| Crystal | Symmetry | Method | Formation energy [eV/atom] |
|---|---|---|---|
| ordered In0.75Ga0.25N | #121 | PET-OMat-S (machine-learned potential) | -0.08 |